Computed values

Task: estimate the RPBE//rev-vdW-DF2 result for the loss of one H atom from adsorbed CH3CH2OH to the Ru(0001) surface, leaving CH2CH2OH* and H*, at a CH2CHCHCH2 precoverage of 2.0 per nm² (1.02 nm² cell) (remark: it binds differently on the clean surface).
Answer: change in transition-state energy from the clean surface, with both energies relative to the gas 0.48 eV

Q: What does optB88-vdW//rev-vdW-DF2 give for the reaction Mo((CH3)3CN)2(N(CH3)2)2* → Mo((CH3)3CN)(N(CH3)2)2* + (CH3)3CN* on Mo(321) precovered with 5.4 Si per nm² (1.67 nm² cell) (remark: the same calculation in rev-vdW-DF2 missed its lab check on clean surfaces' barriers; the clean surface's value is doubtful)?
A: The change in transition-state energy from the clean surface, with both energies relative to the gas is 2.26 eV.

Q: What does RPBE//rev-vdW-DF2 give for oxygen-assisted abstraction Ir(CH2CHCH2)3* + O* → Ir(CH2CHCH2)2(CH2CHCH)* + OH* on Ir(111) precovered with 5.0 O per nm² (1.61 nm² cell) (remark: the barrier may be too high, as the path starts above the reactants' lowest state; the clean surface's cell may differ in width; it binds differently on the clean surface)?
A: The change in transition-state energy from the clean surface, with both energies relative to the gas is 0.79 eV.